Formula; Space group; Case; Method; Remark; Result
CdZnZr4Mg4; Cmmm, #65; -; r²SCAN; -; "density of electronic states g(E) within roughly 0.4 eV on either side of the Fermi level 0.772 states/eV per atom; energy relative to the composition-weighted average of Mg2Zr2Zn and Mg2Zr2Cd in their I4/mmm forms 14.95 meV/atom"
Cu2Rh5; Immm, #71; -; PBEsol; -; density of electronic states g(E) within roughly 0.4 eV on either side of the Fermi level 1.273 states/eV per atom
PdNiSn4; P4/mmm; -; mBEEF; -; density of electronic states g(E) within roughly 0.4 eV on either side of the Fermi level 0.404 states/eV per atom
AuTi3C; Pm-3m, #221; O incorporated on the C sublattice (OC), 1 of 8 replaced; r²SCAN+rVV10; -; density of electronic states g(E) within roughly 0.4 eV on either side of the Fermi level 0.637 states/eV per atom
HfIrCu4; F-43m; Au substituting for Ir, 1 in 4; PBEsol; -; density of electronic states g(E) within roughly 0.4 eV on either side of the Fermi level 0.536 states/eV per atom
NbVB2; I41md; -; LDA; -; density of electronic states g(E) within roughly 0.4 eV on either side of the Fermi level 0.333 states/eV per atom
Ta4Ba3O12; Im-3m, #229; Bi incorporated on the Ta sublattice (BiTa), 1 of 8 replaced; r²SCAN; -; density of electronic states g(E) within roughly 0.4 eV on either side of the Fermi level 0.094 states/eV per atom
Zn6Ag6Sr; C2/m, #12; -; r²SCAN; -; density of electronic states g(E) within roughly 0.4 eV on either side of the Fermi level 0.311 states/eV per atom
rock-salt scandium monosulfide; Fm-3m, #225; Co incorporated on the Sc sublattice (CoSc), 1 of 16 replaced; PBEsol; -; density of electronic states g(E) within roughly 0.4 eV on either side of the Fermi level 0.490 states/eV per atom
Pt3RhIr3Fe2; Cm, #8; -; HSE06; not the ground state; "density of electronic states g(E) within roughly 0.4 eV on either side of the Fermi level 0.615 states/eV per atom; spin polarisation in the vicinity of the Fermi level -7.80 %; maximum local spin moment 3.674 μ_B"
CuCo2Ge2; P2/c; Ni substituting for Co (11-fold site), 1 in 12; r²SCAN+rVV10; -; "density of electronic states g(E) within roughly 0.4 eV on either side of the Fermi level 0.454 states/eV per atom; spin polarisation in the vicinity of the Fermi level -6.06 %; net spin magnetisation per cell 5.092 μ_B; maximum local spin moment 0.816 μ_B"
IrSn2; Fm-3m; Pt substituting for Sn, 1 in 16; TM; -; density of electronic states g(E) within roughly 0.4 eV on either side of the Fermi level 0.452 states/eV per atom